r2SCAN on r2SCAN+rVV10 geometries predicts that a surface Mo atom (bonded to 10 Mo, and to Cl of the adsorbate; level with the adsorbate-free surface's top heavy atom; one of 8 alike) beside reacted WCl5 (split into ClW (on Mo) and 4 × Cl (on Mo)) on clean Mo(110) (coverage 0.89 × 10¹⁴ cm⁻²) (remark: other products may be lower) has a net Bader charge of the molybdenum atom in the ground state of 0.15 e, a Bader atomic charge q(Mo) in the core-hole final state, hole charge counted of -0.28 e and a spread of the Mo 3d5/2 initial-state shifts across like atoms (highest minus lowest) of 0.23 eV.